First-principles data

In4AlP3As2 (space group I-4m2); MACE-MPA-0 (machine-learned potential); cell volume per atom 27 A^3/atom
Cd4MgS5 (space group I-4m2); r2SCAN; incompressibility 61 GPa
CuAgAsO3 (space group Pc); PBEsol (remark: doubtful); direction-averaged optical dielectric constant 7.448; polarization-averaged long-wavelength refractive index 2.729
MnRu5Ga4 (space group #123); optB86b-vdW; DOS near E_F (about ±0.2 eV) 0.735 states/eV per atom; spin polarization near the Fermi level 15.99 %; max. atomic spin moment m_s 2.552 Bohr magnetons